CaMnF6 (100) surface (space group C2/m), 11.7 Å thick film by r²SCAN+rVV10 -> maximum local spin moment 2.550 μB
monoclinic zinc tungsten oxide, phosphorus-on-zinc substitution, substitution level 1/8 by DFT-PBEsol (remark: doubtful: two programs disagree under PBEsol) -> maximum local spin moment 0.288 μB
TiCoPtAl (space group R3m) by DFT (LDA) -> maximum local spin moment 1.040 μB
FrKCl2 (space group R-3m), barium-on-potassium substitution, substitution level 1/7 by DD-RSH-CAM -> maximum local spin moment 0.025 μB
NaMoF6 (001) surface (space group Fm-3m), 4.2 Å thick film by DFT (r2SCAN) -> maximum local spin moment 0.592 μB
CuMoO4 (space group Cmcm), (110) surface, 9.6 Å film by DFT-PBEsol (remark: doubtful: differences from other cells or methods may come from unequal k-meshes, smearings or other settings) -> maximum local spin moment 0.325 μB
Ag2MnF6 (space group C2/m) by TASK -> maximum local spin moment 3.173 μB
TiMnRhGe (110) surface (space group F-43m), 12.6 Å thick film by BLYP -> maximum local spin moment 2.906 μB
CsSnGaF6 (space group P1), neutral F vacancy (site 1 of 6), 27-atom cell by DFT (r2SCAN) (remark: doubtful: differences from other cells or methods may come from unequal k-meshes, smearings or other settings) -> maximum local spin moment 0.239 μB
trivanadium heptaoxide (space group Pmmn) by vdW-DF -> maximum local spin moment 0.714 μB
Tl2ReCl2Br4 (space group C2/m), (001) surface, 5.9 Å film by optB88-vdW (remark: not the ground state) -> maximum local spin moment 2.241 μB
NiTaO4 (110) surface (space group I41md), 11.6 Å thick film by SOGGA -> maximum local spin moment 0.804 μB
BaCu3O4 (space group Cmmm) by vdW-DF2 (remark: doubtful: the moment doesn't fit the electron count, so bands are partly filled on this k-mesh) -> maximum local spin moment 0.299 μB
MnPtSe2S2 (space group P2/m) by r²SCAN+rVV10+SOC (remark: not the ground state) -> maximum local spin moment 3.285 μB, maximum magnitude of the site-projected orbital moment 0.008 μB
manganese fluorotitanate (001) surface (space group Fm-3m), 11.9 Å thick film by DFT-PBEsol -> maximum local spin moment 4.315 μB
Fr2MoOCl5 (100) surface (space group I4mm), 3.6 Å thick film by DFT-PBEsol -> maximum local spin moment 0.442 μB